| compound | symmetry | system | functional | remark | result |
|---|---|---|---|---|---|
| the reaction Ir(acac)3(g) + 57/4 O2(g) → Ir(s) + 9 CO2(g) + 6 CO(g) + 21/2 H2O(g) | - | acac: acetylacetonate | rev-vdW-DF2 | this method missed its lab check, putting depositions too far uphill | ΔEel for the reaction -52.04 eV; Gibbs free energy change at 200 °C for gaseous reactants and products each at 1 bar -59.60 eV; Gibbs free energy change at 300 °C for gaseous reactants and products each at 1 bar -61.12 eV; Gibbs free energy change at 400 °C for gaseous reactants and products each at 1 bar -62.63 eV |
| gaseous osmium tetroxide (OsO4) | - | O atom (bonded to Os; one of 4 alike), free molecule | PBEsol ΔSCF on r²SCAN+rVV10 geometries | its lab check passed, but lacked some of these elements | O 1s CEBE (vs. vacuum, calibrated to one measured line) 539.47 eV; O 1s CLS relative to O coordinated to 2 H in an isolated H2O molecule -0.43 eV |
| TiCl4/GaN(10-10), clean surface | - | molecular adsorbate, areal density 1.01 nm⁻² | r²SCAN+rVV10 | not checked against measurements; partly dissociated, with a bond stretched by over 18% | E_ads (negative for stable adsorption) -3.51 eV |
| a-InGaZnO4 at a low density of 5.53 g/cm³ | - | O atom (bonded to 2 In and 2 Ga; 3.20 Å from the defect) at an O vacancy holding two H (charge +2; as one H on metal and a hydroxyl; the missing O was bonded to 2 In and 1 Zn; nearest metals In at 2.1 Å, In at 2.1 Å, Zn at 2.6 Å, Zn at 3.6 Å and Zn at 3.6 Å) | HSE06 on r²SCAN geometries | such values missed their lab check; a learned potential made the glass | ¹⁷O NMR quadrupolar coupling parameter C_Q 1.52 MHz |
| I adlayer on IrSi(011) with Si termination, indexed with b < a < c | - | in-plane cell area 1.57 nm² | r²SCAN+rVV10//rev-vdW-DF2 | not checked against measurements | mean energy of formation per adsorbate from I2(g) at 0.6 per nm² -1.62 eV; mean energy of formation per adsorbate from I2(g) at 2.5 per nm² -1.61 eV; mean energy of formation per adsorbate from I2(g) at 3.8 per nm² -1.61 eV; mean energy of formation per adsorbate from I2(g) at 5.1 per nm² -1.61 eV; mean energy of formation per adsorbate from I2(g) at 6.4 per nm² -1.51 eV; mean energy of formation per adsorbate from I2(g) at 7.6 per nm² -1.44 eV |
| OH-covered amorphous SiO2 (4.1 nm⁻²) | - | etch step (*O)2SiF2 + HF(g) → (*O)SiF3 + *OH (HF breaking the Si-O back bond, with a neighbouring group of the surface as the proton's relay; once the site has reacted with 1 HF), initial first coordination shell of one Si: F at 1.57, 1.57 Å and O at 1.61, 1.61 Å, in-plane cell area 1.45 nm² | ωB97M-V//r²SCAN+rVV10 | not checked against measurements; one patch of a glass that a learned potential made; one site of one small amorphous model; the surface is metastable, as it has a lower form | adsorption energy before reaction (negative if bound) -0.73 eV; E(product) − E(separated reactants) -0.58 eV |
| CNH2 adsorbed on NiSi(111) exposing both Ni and Si atoms | - | - | rev-vdW-DF2 | this method missed its lab check | E_form (ref. CH4(g), NH3(g), H2(g)) 1.34 eV |
| AlMo3 | Pm-3n | F bound to the Al vacancy, nearest neighbors of F: 5 Mo | DFT (r2SCAN) | - | QTAIM atomic charge q(F) -0.78 e; QTAIM atomic basin volume of F 9.0 Å^3 |
| electron attachment to an isolated TiCl(NH2)2 molecule with dissociation into neutral TiCl(NH2) and the NH2⁻ anion | - | - | PBE0-D3(BJ)//ωB97X-D3(BJ) | not checked against measurements | reaction threshold energy from thermochemistry at 0 K 3.40 eV |
| dissociation of an isolated ZrHCl3 molecule into ZrHCl2 and Cl⁻ upon capture of a free electron | - | - | ωB97M-V//ωB97X-D3(BJ) | not checked against measurements | reaction threshold energy from thermochemistry at 0 K 1.48 eV |
| m-hafnium oxide | - | Ag interstitial, net spin moment: 0 μB for charge +1, 1 μB for charge 0 | DD-r²SCAN | one charge is never the lowest (negative U); from an extrapolated curve; such barriers missed their lab check, and real ones can be far lower | classical electron trapping barrier from configuration-coordinate potential energy curves, defect charge +1 before capture 0.00 eV; Marcus barrier for electron capture in charge state +1 0.00 eV |
| amorphous Ga-Zn oxide (Ga:Zn = 1:2) | - | O atom (bonded to 4 Zn; 2.30 Å from the defect) at an O vacancy (charge +2; the missing O was bonded to 4 Zn; nearest metals Zn at 2.1 Å, Zn at 2.4 Å, Zn at 2.5 Å, Zn at 2.9 Å and Ga at 3.0 Å) | DFT (r2SCAN) | such values missed their lab check; a learned potential made the glass; includes a lasting rearrangement of the glass | ¹⁷O NMR quadrupolar coupling parameter C_Q -2.26 MHz; asymmetry ηQ of the quadrupole coupling tensor 0.77 |
| CH4 on the bare p(2×2)-reconstructed Si(100) surface with buckled dimers | - | molecular adsorbate, areal density 0.85 nm⁻² | CCSD(T)-corrected RPA+rSE//r²SCAN+rVV10 | this method missed its lab check | E_ads (negative for stable adsorption) -0.15 eV |
| V_O + N near the interface of a-Al2O3 on a-InGaZnO4 | - | 0.4 Å into the a-Al2O3 from interface 2 | DFT (r2SCAN) | one site in one model; a metastable level in HSE06; includes a wider rearrangement of the stack; the same calculation in HSE06 missed its lab check | thermodynamic charge-state transition energy (+3/+2) measured from the valence band top of amorphous InGaZnO4 0.68 eV; thermodynamic charge-state transition energy (+2/+1) measured from the valence band top of amorphous InGaZnO4 1.12 eV; thermodynamic charge-state transition energy (+1/0) measured from the valence band top of amorphous InGaZnO4 0.97 eV |
| gas-phase reaction Al(C2H5)2(EtCp) → Al(cyclo[C(CH2)CHCHCHCH])(C2H5)2 + CH3 | - | - | a collision-limit estimate on r²SCAN-D4//PBE0-D3(BJ) with Lindemann falloff | not checked against measurements | log₁₀ kub (s⁻¹), upper bound at T = 300 °C and p(N2) = 100 Pa -6.2 |
| gas-phase dissociative ionization e⁻ + tBuCl → CH3CClCH3⁺ + CH3 + 2 e⁻ | - | parent molecule: tert-butyl chloride | r²SCAN-D4//ωB97X-D3(BJ) | - | reaction threshold energy from thermochemistry at 0 K 10.51 eV |